Compound & Symmetry & Case & Theory & Remark & Isotropic ²⁷Al hyperfine coupling a [MHz] & Axial ²⁷Al hyperfine coupling b (A∥ = a + 2b) [MHz] \\
\hline
wurtzite aluminum nitride & P6$_{3}$mc & C$_{\mathrm{N}}$–B$_{\mathrm{Al}}$ center, charge +2, spin 1/2, about Cs symmetry, nucleus: Al with 4 N at 1.86 to 2.02 Å, 3.13 Å from the atom with the most spin, mean of 2 alike & r2SCAN on HSE06 geometries & the isotropic part lacks core polarization & 36.1 & 3.30 \\